Computed values

## amorphous HfO2 with 6.7 OH per nm², HfCl4 adsorbed on a full inhibitor layer of (dimethylamino)trimethylsilane (bound by SiMe3(NMe2) + H* → SiC3H9* + C2H7N; 2.5 per nm²), less one molecule per cell,, 1.19 nm² cell
transition-state theory on rev-vdW-DF2//r²SCAN+rVV10 results
remark: not checked against measurements; one patch of a glass that a learned potential made; with estimated vibrations
Arrhenius activation energy of molecular desorption (250 °C): 2.04 eV
log10 of the rate constant of molecular desorption in s⁻¹ (150 °C): -6.1
log10 of the rate constant of molecular desorption in s⁻¹ (250 °C): -1.5
log10 of the rate constant of molecular desorption in s⁻¹ (350 °C): 1.7